Computed values

We ran LAK ΔSCF on r²SCAN geometries on a Ga atom (with a share of the trapped electrons; neighbours O at 1.86, 1.87 and 1.89 Å; nearest metal Zn at 2.50 Å; 1.62 Å from the defect) at an O vacancy (charge 0; the missing O was bonded to 2 In, 1 Ga and 1 Zn; nearest metals Zn at 1.5 Å, Ga at 1.6 Å, In at 2.3 Å, In at 2.6 Å and Zn at 3.8 Å) in InGaZnO4 in a low-density amorphous state at 5.53 g/cm³ (remark: not checked against measurements; a learned potential made the glass) and found that its Ga 2p BE shift vs. mean Ga BE of the defect-free film is -0.41 eV.